Simulation summary

amorphous HfO2 with 6.7×10¹⁴ OH/cm², inhibitor layer of benzotriazole (bound by benzotriazole + OH* → C6H4N3* + H2O), 1.19 nm² cell, 0.8 molecules per nm²; r2SCAN+rVV10 (remark: one patch of a glass that a learned potential made); fraction of the surface covered by the molecules' van der Waals spheres 0.21; diameter of the widest opening 7.9 Å; mean height of the molecules' top atoms above the surface 4.4 Å
bare Mo(110), inhibitor layer of thiophene (bound by thiophene → C4H4S*), 1.54 nm² cell, 0.7 molecules per nm²; r2SCAN+rVV10; fraction of the surface covered by the molecules' van der Waals spheres 0.21; diameter of the widest opening 9.1 Å; mean height of the molecules' top atoms above the surface 2.9 Å
methylated amorphous SiO2 with 2.8 × 10¹⁴ Si-CH3/cm² and 1.4 × 10¹⁴ OH/cm² (SiOCH model), full inhibitor layer of (tert-butyl)(dimethylamino)dimethylsilane (bound by SiMe2(tBu)(NMe2) + H* → SiC6H15* + C2H7N), 1.45 nm² cell, 0.7 molecules per nm²; r2SCAN+rVV10 (remark: one more molecule would fit; one patch of a glass that a learned potential made; the slab may have a lower form); fraction of the surface covered by the molecules' van der Waals spheres 0.30; diameter of the widest opening 9.1 Å; mean height of the molecules' top atoms above the surface 4.2 Å
bare W(110), inhibitor layer of 2,2,6,6-tetramethyl-3,5-heptanedione (enol) (bound by Hthd → C11H19O2* + ½ H2), 1.48 nm² cell, 0.7 molecules per nm²; r2SCAN+rVV10 (remark: this form may be reached only by further steps); fraction of the surface covered by the molecules' van der Waals spheres 0.37; diameter of the widest opening 7.0 Å; mean height of the molecules' top atoms above the surface 5.3 Å
amorphous MoO3, OH coverage 4.1 nm⁻² (native MoOx model), inhibitor layer of ethanol (bound by EtOH + OH* → C2H5O* + H2O), 1.46 nm² cell, 0.7 molecules per nm²; r2SCAN+rVV10 (remark: one patch of a glass that a learned potential made); fraction of the surface covered by the molecules' van der Waals spheres 0.12; diameter of the widest opening 10.1 Å; mean height of the molecules' top atoms above the surface 2.6 Å
bare TiN(100), inhibitor layer of ethanethiol (bound by EtSH → C2H5S* + ½ H2), 1.78 nm² cell, 0.6 molecules per nm²; r2SCAN+rVV10; fraction of the surface covered by the molecules' van der Waals spheres 0.13; diameter of the widest opening 12.5 Å; mean height of the molecules' top atoms above the surface 4.1 Å
amorphous TiO2 with 4.1×10¹⁴ OH/cm², inhibitor layer of aniline (bound by aniline + OH* → C6H6N* + H2O), 1.46 nm² cell, 0.7 molecules per nm²; r2SCAN+rVV10 (remark: one patch of a glass that a learned potential made); fraction of the surface covered by the molecules' van der Waals spheres 0.27; diameter of the widest opening 7.6 Å; mean height of the molecules' top atoms above the surface 0.7 Å
bare Cu(111) surface, inhibitor layer of p-toluidine (bound by toluidine → C7H8N* + ½ H2), 1.48 nm² cell, 0.7 molecules per nm²; r2SCAN+rVV10; fraction of the surface covered by the molecules' van der Waals spheres 0.29; diameter of the widest opening 7.5 Å; mean height of the molecules' top atoms above the surface 4.5 Å
bare Ru(0001) surface, inhibitor layer of 1-hexyne (bound by BuCCH → C6H9* + ½ H2), 1.57 nm² cell, 0.6 molecules per nm²; r2SCAN+rVV10; fraction of the surface covered by the molecules' van der Waals spheres 0.22; diameter of the widest opening 8.5 Å; mean height of the molecules' top atoms above the surface 4.8 Å
hydroxylated monoclinic ZrO2(-111) with 4.5 bridging OH nm⁻², inhibitor layer of (dimethylamino)trimethylsilane (bound by SiMe3(NMe2) + H* → SiC3H9* + C2H7N), 1.33 nm² cell, 0.8 molecules per nm²; r2SCAN+rVV10; fraction of the surface covered by the molecules' van der Waals spheres 0.25; diameter of the widest opening 7.5 Å; mean height of the molecules' top atoms above the surface 3.6 Å
amorphous Al2O3 with 7.2×10¹⁴ OH/cm², inhibitor layer of hexamethyldisilazane (bound by SiMe3(NHSiMe3) + H* → SiC3H9* + SiC3H11N), 1.11 nm² cell, 0.9 molecules per nm²; r2SCAN+rVV10 (remark: one patch of a glass that a learned potential made; the slab has a lower form; this layer may not form); fraction of the surface covered by the molecules' van der Waals spheres 0.26; diameter of the widest opening 8.3 Å; mean height of the molecules' top atoms above the surface 3.9 Å
amorphous Si3N4 film surface with NH2 and NH site densities of 4.3 and 4.3 nm⁻², respectively, inhibitor layer of imidazole (bound by imidazole → C3H3N2* + H*, opening a bond of the surface), 1.16 nm² cell, 0.9 molecules per nm²; r2SCAN+rVV10 (remark: one patch of a glass that a learned potential made; sensitive to the site; the slab has a lower form; this layer may not form); fraction of the surface covered by the molecules' van der Waals spheres 0.22; diameter of the widest opening 8.6 Å; mean height of the molecules' top atoms above the surface 3.5 Å